{"compound": "Mg3Hg3Zn2Se8", "space_group": "No. 35", "method": "PBEsol", "formation energy per atom [eV per atom]": -0.69}
{"compound": "Mg3HgS4", "space_group": "No. 156", "method": "r²SCAN", "orientationally averaged effective hole mass (harmonic average) [m_e]": 0.518}